DFT results

According to HISS, a Ge vacancy near the SiO$_2$/Si$_{0.75}$Ge$_{0.25}$(110) interface (Si$_{0.75}$Ge$_{0.25}$ strained to Si) (interface 1, 2.9 Å on the Si$_{0.75}$Ge$_{0.25}$ side, 1 Ge + 3 Si coordination at the site, E$_F$ = E$_V$ of Si$_{0.75}$Ge$_{0.25}$, vs. Ge) (remark: one site in one model; not converged with the cell's size; not checked against measurements) has a formation energy of the 0 charge state of 4.08 eV.